Calculated properties

1. fluorinated α-Al2O3(1-102), with 8.2 terminal F and 8.2 bridging F per nm²: r²SCAN on r²SCAN+rVV10 geometries (remark: the surface is metastable, as it has a lower form) out-of-plane electronic dielectric constant at the center of a thin slab 3.1
2. bare (101) surface of anatase TiO2: r²SCAN on r²SCAN+rVV10 geometries out-of-plane electronic dielectric constant at the center of a thin slab 5.3